Computed values

Li4Sc3PuS8 (R-3m) was studied in r2SCAN, where its magnetic moment equals 0.3 Bohr magnetons per atom. Li2MgHfS4 (I-4m2) was studied in r2SCAN, where its cohesive energy with SOC equals 4.50 eV per atom.